Calculated properties

CuLi$_2$O$_2$ [Immm, #71], temperature: 300 K by r2SCAN meta-GGA -> wavenumber below which vibrational modes carry 50% of the heat current 106 cm-1, wavenumber below which vibrational modes carry 90% of the heat current 267 cm-1
BaSr2F6 [I4/mmm] by r2SCAN meta-GGA -> per-axis rms displacement of Ba atoms from equilibrium at 0 K 0.036 Å, per-axis rms displacement of Sr atoms from equilibrium at 0 K 0.040 Å, per-axis rms displacement of F atoms from equilibrium at 0 K 0.064 Å
B$_6$Cs$_2$H$_{24}$LiY [Fm$\bar{3}$, #202], electrons by r2SCAN + spin-orbit coupling -> S (600 K, doping 1e+18 cm⁻³) -757 uV/K, S (600 K, doping 1e+19 cm⁻³) -558 uV/K, S (600 K, doping 1e+20 cm⁻³) -360 uV/K, S (600 K, doping 1e+21 cm⁻³) -165 uV/K
InSScSe [R3m, #160] by r2SCAN meta-GGA -> powder d$_{eff}$ 32.2 pm/V, largest nonlinear optical coefficient d with fundamental and second harmonic polarised in the same direction 67.4 pm/V, nonlinear optical Miller delta δ$_M$ 0.044 pm/V